According to RPBE ΔSCF on r²SCAN+rVV10 geometries, a Nb atom (bonded to 5 Cl, and to O of the surface) of intact adsorbed NbCl5 on Ir(111) slab with a p(2×2) array of O adatoms in threefold fcc positions (¼ monolayer) (coverage 0.98 per nm²) (remark: its lab check passed, but had no case like this; partly dissociated, with a bond stretched by over 18%; its calibration, in a metal, may not carry over; at best metastable, as a reacted form is lower; a bond of the surface opens; less sure for a transition metal in a compound) has a Nb 3d5/2 core-level binding energy relative to EF (calibrated against one experimental peak) of 205.16 eV.